Calculated properties

When Y6Sr7F31 (R3) is calculated with DFT (r2SCAN), the NN Y–F separation is 2.23 Å and the NN Sr–F separation is 2.47 Å.
We ran r2SCAN+rVV10 on BiCaF6 (C2/m) and found that its NN Bi–F separation is 2.12 Å and its NN Ca–F separation is 2.20 Å.
When NpLiCs2Cl6 (Fm-3m) is calculated with r2SCAN+rVV10, the NN Li–Cl separation is 2.55 Å, the NN Np–Cl separation is 2.72 Å and the NN Cs–Cl separation is 3.73 Å.
We ran r2SCAN+rVV10 on NpK3Sb3Se8 (R-3m) and found that its NN Np–Se separation is 2.83 Å, its NN Sb–Se separation is 2.88 Å and its NN K–Se separation is 3.28 Å.